DFT results

According to HSE06-D3(BJ)//r²SCAN+rVV10, the reaction SiH3Cl(g) → SiH3* + Cl* (dissociative adsorption) at the two atoms of one dimer (bare Ge and bare Ge) on otherwise Cl-passivated Ge(001)-2×1 surface (cell cross-section 2.56 nm² parallel to the surface) (remark: not checked against measurements) has a reactant adsorption energy (negative if bound) of -0.83 eV and a reaction energy with the separated reactants as the zero of energy, to the product of -1.69 eV.